DFT results

Compound  Space group  System  Functional  Calculated VBM–CBM gap [eV]  experiment
RbAgHgTe2  I-4m2  -  SCAN0  1.53  -
CuGe2P3  Cc  at 1 GPa  hybrid DFT (HSE06)  0.70  CuGe2P3 (phase not stated) at ambient pressure: band gap 0.9 eV (298 K)
Ge2LaOs2  I4/mmm  -  DFT-LDA  0.00  -
Li4Ba2SrCaBi4  C2/m  -  hybrid DFT (HSE06)  0.79  -
LiS  P63/mmc  +4.5% biaxial strain in the (0001) plane, other dimensions held  hybrid DFT (HSE06)  2.49  -
BaFGaO4Sr2  I4/mcm  -  hybrid DFT (HSE06)  5.71  -
HfTa2TiO8  P2/m  at 5 GPa  hybrid DFT (HSE06)  0.00  -
Ni2SeTeY7  Imm2  +0.5% uniaxial strain along [001]  DFT (r2SCAN)  0.00  -